1. MoCr3Rh4 (I4/mmm), (100) surface, 3.7 Å film: PBEsol+SOC (remark: not the ground state; doubtful) computed band gap 0.00 eV
2. Sc2GaSn3 (I41/amd): MACE-MPA-0 (machine-learned potential) volume 22.5 Å³ per atom
3. monoclinic Ga2CuBa8 (C2/m): DFT (LDA) (remark: doubtful: it includes the strain energy of another functional's geometry) formation energy -0.10 eV per atom
4. Hf3Zr6Ti3Fe2Se4 (P31m): r²SCAN+rVV10 volume 18.2 Å³ per atom
5. ZrNbTa2Ge2 (P4mm): DFT-r2SCAN computed band gap 0.00 eV
6. Fe10Si, (100) film, about 10 Å thick, with Ru for the outermost Fe: BLYP work function 4.02 eV
7. monoclinic Al2CaSiO6 (Cc), Cd_Al (4-fold site), 1 in 8: DFT-r2SCAN net spin moment of the cell 1 μB, largest spin moment on one atom 0.435 μB
8. Cd2Sn3ZnO6 (Cm), neutral Cu interstitial, 24-atom cell, from the pure elements: HSE06+D3(BJ) (remark: doubtful: it includes the strain energy of another functional's geometry) formation energy 1.69 eV
9. Ta2NbW5 (I4/mmm): DFT-PBEsol lowest optical phonon at the zone centre (negative if imaginary) 126.4 cm⁻¹
10. tetragonal Hg2Cd2MgSe5 (100) (I-4m2), 4.3 Å film: DFT-PBEsol electron affinity 4.11 eV
11. tetragonal cadmium indate (I41/amd), As_Cd, 1 in 4: DFT-r2SCAN substitution energy 2.69 eV
12. V2O3 (C2/m), (100) surface, 9.9 Å film: DFT (LDA) (remark: doubtful: it includes the strain energy of another functional's geometry) surface energy 1.15 J/m²
13. Heusler SnCo2Ti, Mo_Ti, 25% Mo: DFT-PBEsol density of states within about 0.4 eV of the Fermi level 0.853 states/eV per atom, spin polarisation near the Fermi level -21.27 %, net spin moment of the cell 8.997 μB, largest spin moment on one atom 1.022 μB
14. orthorhombic Ag2Au6Ge (010) (Cmmm), 7.0 Å film: DFT-r2SCAN work function 4.88 eV
15. hexagonal Al5W (P6322), Ta_W, 1 in 6: DFT-PBEsol substitution energy -0.25 eV
16. Ba4MgZnBi4 (I222): SCAN+rVV10 computed band gap 0.53 eV
17. trigonal Ir2YO6 (11-20) (P-31m), 7.8 Å film: DFT-r2SCAN (remark: not the ground state) surface energy 1.59 J/m²
18. cubic AlFeMnNb (110) (F-43m), 4.2 Å film: DFT (LDA) density of states within about 0.2 eV of the Fermi level 1.162 states/eV per atom, spin polarisation near the Fermi level -38.47 %, largest spin moment on one atom 1.957 μB
19. tetragonal GaZnTiHf (100) (I-4m2), 4.1 Å film: DFT-r2SCAN mean distance to the nearest neighbour 2.704 Å, distance between the film's outermost nuclei 2.167 Å, shortest distance between two atoms 2.670 Å
20. tetragonal Pd2TiSc (P4/mmm), V_Ti^×, 32-atom cell, from the pure elements: DFT-PBEsol formation energy 1.65 eV
21. cubic SnAuAg (110) (F-43m), 9.0 Å film: DFT-HSE06 (remark: doubtful) density of states within about 0.2 eV of the Fermi level 0.244 states/eV per atom
22. tetragonal PtNi3La2Ge4 (P-4m2): mBEEF density of states within about 0.4 eV of the Fermi level 0.593 states/eV per atom
23. Ga2O3 (R3m), neutral O vacancy (site 2 of 3), 35-atom cell: DD-RSH-CAM computed widest gap near the Fermi level 4.369 eV, computed gap between filled and empty levels 4.369 eV [observed: undoped Ga2O3 (C2/m): band gap = 4.9 eV (bulk)]
24. BaAu2Si (I41/amd): SevenNet-0 (machine-learned potential) elastic constant C11 73.73 GPa, elastic constant C12 38.37 GPa, elastic constant C13 61.20 GPa, elastic constant C33 144.5 GPa, elastic constant C44 -7.12 GPa